{"compound": "Ta_3 cluster adsorbed on Ru(0001)", "system": "lowest form found, unreacted with the surface", "method": "r²SCAN+rVV10", "remark": "this method missed its lab check", "binding energy per atom relative to isolated adatoms (positive = bound) [eV]": -0.09, "dissociation energy for loss of one atom as an isolated adatom [eV]": -0.05, "E_form per atom (vs. bulk metal) [eV]": 0.34, "E_b = (E_slab + n E_atom − E_cluster/slab)/n [eV]": 7.96}
{"compound": "solid In(C9H11F6N2O)(Me)2 (C9H11F6N2O has SMILES CN(C)CCN=C(C=C([O-])C(F)(F)F)C(F)(F)F)", "system": "molecular crystal, space group P21/c, 4 formula units per primitive cell, an ordered model of a disordered crystal", "method": "rev-vdW-DF2", "remark": "this method missed its lab check on differences between like compounds; probably too high, as the crystal has no thermal expansion or disorder", "ΔS_sub(298 K, 1 bar) [J/(mol K)]": 233}
{"compound": "Ga-doped tetragonal (P42/nmc) ZrO₂ with Ga on 6.25% of cation sites and compensating vacancies on 1.56% of O sites", "system": "clamped to the polar phase's (111) plane at 0% biaxial strain, in its own lowest orientation, one quasi-random Zr30Ga2O63 cell", "method": "r2SCAN", "remark": "not checked against measurements", "calculated VBM–CBM gap (counting any defect levels) [eV]": 4.4}
{"compound": "cubic MgO (210) slab model (rock salt, Fm-3m, 16 cation layers, no substrate)", "system": "2×1 cell, with 4 H2O taken up on each face per 39 Å² cell", "method": "r²SCAN+rVV10", "remark": "not checked against measurements", "surface stress f_xx (x along the 8.37 Å cell edge, tensile > 0) [N/m]": 0.27, "transverse surface stress (90° to the 8.37 Å cell axis, tensile > 0) [N/m]": 0.18, "magnitude of the surface shear stress along the 8.37 Å cell edge [N/m]": 0.02}
{"compound": "W(100) with one W atom 1.5 Å below the surface replaced by P", "method": "rev-vdW-DF2", "remark": "this method missed its lab check on pure metals", "ΔE_sub (P from PH₃(g) − 3/2 H₂(g), W to W(s)) [eV]": 0.20, "E_seg (vs. equivalent site 4.6 Å deep, negative when this site is preferred) [eV]": -1.20}
{"compound": "Si", "system": "substitutional In neighboring O at an interstitial site (In_Si–Oᵢ), charge 0, spin 1/2, about Cs symmetry, nucleus: Si with 3 Si at 2.32 to 2.35 Å and 1 In at 2.53 Å, 3.79 Å from the atom with the most spin", "method": "DD-PBE0 on HSE06 geometries", "remark": "the isotropic part lacks core polarization", "A_iso(²⁹Si) [MHz]": -39.0, "²⁹Si anisotropic hyperfine parameter b (with A∥ = a + 2b) [MHz]": -15.1}
{"compound": "hexafluorobutadiene adsorbed on bare Ge(100), with buckled dimers (p(2×2))", "system": "coverage 0.78 per nm², intact", "method": "ωB97M-V//r²SCAN+rVV10", "remark": "the same calculation in r2SCAN+rVV10 missed its lab check", "adsorption energy (negative if bound) [eV]": -2.28}
{"compound": "initially clean monoclinic HfO₂(1̄11) with 1.5 O atoms per nm² replaced by S", "system": "1.31 nm² cell", "method": "r²SCAN+rVV10", "average Bader charge, before surface modification, on surface Hf atoms that receive 1 added S [e]": 2.69, "avg. Bader partial charge, surface Hf carrying 1 added S, after modification [e]": 2.63, "pre-modification average Hf–O back-bond distance (bonds that remain unbroken) at surface Hf sites that bind 1 added S [Å]": 2.106, "final mean length of surviving Hf–O back bonds at surface Hf coordinated by 1 added S [Å]": 2.094}